Simulation summary

With rev-vdW-DF2, we obtain for Ir(CH2CHCH2)3* on CH3C-precovered Ir(111), 3.7 CH3C nm⁻² (surface cell area 1.61 nm²) a d(C_ads–Ir_surf), shortest of 2.15 Å, a maximum Ir–C bond distance in the adsorbate of 2.18 Å and a max. C-C bond length (adsorbate) of 1.48 Å.
With rev-vdW-DF2, we obtain for CH3NCH2* on Al/Ir-terminated IrAl(110) a d(C_ads–Ir_surf), shortest of 2.14 Å, a d(N_ads–Al_surf), shortest of 1.94 Å, a d(N_ads–Ir_surf), shortest of 2.19 Å, a maximum C–H bond distance in the adsorbate of 1.11 Å and a C–N bond length in the adsorbate of 1.47 Å.